Task: estimate the r2SCAN+D3(BJ)-ATM result for the (101) surface of BaIn2Te4 (P4/nbm) (13.6 Å film).
Answer: CBM depth below vacuum 4.09 eV

Task: estimate the HISS result for the (100) In<sub>3</sub>N<sub>2</sub>P surface (No. 44) (3.7 Å thin film).
Answer: CBM depth below vacuum 3.50 eV

Q: What does r2SCAN give for a hexagonal KAuCl2(11-20) slab (P6_3/mmc, hexagonal) (7.4 Å thick layer)?
A: The CBM depth below vacuum is 2.02 eV.

Task: estimate the r2SCAN result for the (010) Zn<sub>3</sub>HgSSe<sub>3</sub> surface (No. 8) (6.0 Å thin film).
Answer: CBM depth below vacuum 3.96 eV

Q: What does r2SCAN give for the (100) AlInCu<sub>2</sub>Te<sub>4</sub> surface (No. 121) (6.1 Å thin film)?
A: The CBM depth below vacuum is 3.86 eV.

Task: estimate the PBEsol result for the (101) surface of Rb2TeCl2Br4 (I4/m) (18.3 Å film).
Answer: CBM depth below vacuum 3.87 eV

Task: estimate the PBEsol result for S substituting for Se (site 1 of 3) in a sheet of W2Se3Te (8.33% S) (remark: doubtful).
Answer: CBM depth below vacuum 5.00 eV

Q: What does r2SCAN+rVV10 give for a sheet of HfSTe (P21/m) (2 layers)?
A: The CBM depth below vacuum is 4.94 eV.

Q: What does r2SCAN+D3(BJ) give for a sheet of Li2PdBr6 (P-31m) (2 layers)?
A: The CBM depth below vacuum is 5.94 eV.

Q: What does HSE06 give for the (010) surface of Zn5SSe2Te2 (Cm) (6.1 Å film)?
A: The CBM depth below vacuum is 3.27 eV.

Q: What does LDA give for the (11-20) CuSrAs surface (No. 187) (8.3 Å thin film)?
A: The CBM depth below vacuum is 3.23 eV.

Task: estimate the PBEsol result for the (11-20) surface of LiDySe2 (R-3m) (4.0 Å film).
Answer: CBM depth below vacuum 4.92 eV

Q: What does vdW-DF give for the (010) PtZnLa<sub>2</sub>O<sub>6</sub> surface (No. 14) (11.4 Å thin film)?
A: The CBM depth below vacuum is 4.65 eV.

Q: What does EV93 give for the (11-20) BiAgYb surface (No. 186) (9.6 Å thin film) (remark: 4f levels left out)?
A: The CBM depth below vacuum is 3.26 eV.

Q: What does HSEsol give for a film, in (010) orientation, of Li<sub>2</sub>FrAs (slab thickness of about 14 Å, surface indexed in the ordered cell)?
A: The CBM depth below vacuum is 1.88 eV.

Task: estimate the r2SCAN+rVV10 result for a neutral Si vacancy (site 1 of 2) in a sheet of SiAs2 (48-atom cell).
Answer: CBM depth below vacuum 4.71 eV